First-principles data

[RPBE] CuHf4Se4S4 (F-43m), (1 0 0) slab: ΔE_CO* (RPBE) = -0.50 eV
[r2SCAN+rVV10] KVO3 (P4mm), (1 0 0) slab: surface energy = 0.55 J/m^2
[r2SCAN] Pt6SnBi (P4mm): volume per atom = 17.8 Å3/atom
[r2SCAN] Rh2O3(II), (2 1 1) slab: surface energy = 1.96 J/m^2
[r2SCAN+D4] Ra2P (I-42d): magnetic moment = 0.00 μB/atom
[r2SCAN+rVV10] Ag2HgSnS4 (I-4), (1 0 0) slab: surface energy = 0.49 J/m^2
[r2SCAN] RuSbAs (P212121), (1 0 2) slab (remark: on (102), nearest to Ru): E_a(H2* dissociation, r2SCAN) = 0.09 eV, r²SCAN co-adsorption energy of adjacent H2 fragments = -0.57 eV
[r2SCAN] NbNi5Cu2Te2 (I4/mmm): shear modulus of elasticity = 32 GPa, E-modulus = 88 GPa
[r2SCAN] BaIrIn4 (Pmma), (0 0 1) slab: surface energy = 0.66 J/m^2
[r2SCAN] Ba6ZnSnO2 (Imm2): volumetric mass density = 5.32 g cm⁻³, E_compound − E_competing phases = 30 meV/atom, cohesive energy (E_coh) = 3.64 eV atom⁻¹, density of states at the Fermi level = 0.33 per eV per atom
[r2SCAN+rVV10] Zr6HgAl6C9Sb2 (P-3m1): volume per atom = 14.6 Å3/atom
[r2SCAN+U] Ni3TeO6 (Ia-3): magnetic moment = 0.00 μB/atom
[r2SCAN] CoIrGe (Pnma): volume per atom = 13.1 Å3/atom
[r2SCAN] CaNi7Pt48Zn7Sn (F-43m), (1 1 1) slab: r2SCAN molecular adsorption energy of H2O = -0.67 eV
[r2SCAN+rVV10] Sr4As2Te (I-42d), neutral Te vacancy: vacancy-induced change in total magnetic moment = 0.00 Bohr magnetons
[r2SCAN] Bi14SnTcAs8S12 (P3m1): largest local moment = 1.95 Bohr magnetons, spontaneous magnetization = 0.00 T, magnetic energy difference ΔE = E_other − E_FM (lowest-energy other order) = -12 meV per magnetic atom
[r2SCAN] Sr3Sc2N4 (Pnna): volumetric mass density = 4.13 g cm⁻³, E_compound − E_competing phases = 114 meV/atom, cohesive energy (E_coh) = 4.85 eV atom⁻¹
[r2SCAN+rVV10] Ga17O21N3 (Cm): bulk modulus B_0 = 205 GPa
[r2SCAN] SnTe2 (P-3m1): volumetric mass density = 6.20 g cm⁻³, E_compound − E_competing phases = 25 meV/atom, cohesive energy (E_coh) = 2.76 eV atom⁻¹, density of states at the Fermi level = 0.36 per eV per atom
[r2SCAN+U+rVV10] CsMoReO7 (Cc), (0 1 0) slab: surface energy = 0.21 J/m^2
[r2SCAN, against HSE06's band edges] AlTaO4 (P2/c), Cu(i): E_C − E_D = 0.89 eV, deepest defect level measured from the nearest band edge = 2.45 eV
[r2SCAN] TiCuAl2 (P4/mmm): volume per atom = 14.4 Å3/atom
[r2SCAN] Sc5Ta2N8 (Immm), (0 0 1) slab: surface energy = 1.31 J/m^2
[r2SCAN+U+rVV10] GeMoO5 (P2/c): bulk modulus B_0 = 56 GPa
[r2SCAN] Ta3Re3N (Fd-3m), (3 1 1) slab: surface energy = 2.91 J/m^2
[r2SCAN] LaPd4Al (P4/mmm), (001) surface: surface energy = 1.31 J/m^2
[r2SCAN] ScAlO3 (P63/mmc): volumetric mass density = 3.83 g cm⁻³, E_compound − E_competing phases = 83 meV/atom, cohesive energy (E_coh) = 6.73 eV atom⁻¹; vs measured: ScAlO3 (perovskite, Pnma): density = 4.28 g/cm³
[r2SCAN] CrIr3 (Pm-3m): magnetic moment = 0.33 μB/atom
[HSE06] In15B2As15S62F2 (P1): computed direct band gap = 2.49 eV
[r2SCAN+U] Na9Ni5Sn5O19 (P1): volume per atom = 11.3 Å3/atom
[r2SCAN] Zr7N10 (C2/m): volumetric mass density = 5.49 g cm⁻³, E_compound − E_competing phases = 266 meV/atom, cohesive energy (E_coh) = 6.63 eV atom⁻¹, density of states at the Fermi level = 0.21 per eV per atom
[r2SCAN (on a learned potential's structures, which DFT didn't relax again where its forces were small, with any size correction from that potential's own relaxations)] Ba8Hf3Ta4O24 (P-3m1): E_m (Cu_i, lowest-barrier path) = 1.43 eV